| compound | case | functional | remark | static permittivity perpendicular to c (at fixed strain) | static permittivity along c (at fixed strain) |
|---|---|---|---|---|---|
| wurtzite Al0.75Sc0.25N with Si on 6.25% of the cation sites and compensating vacancies on 2.08% of the cation sites | (0001) film at +1% biaxial strain, one quasi-random Al32Sc12Si3N48 cell | r2SCAN+rVV10 | not checked against measurements | 9.41 | 12.83 |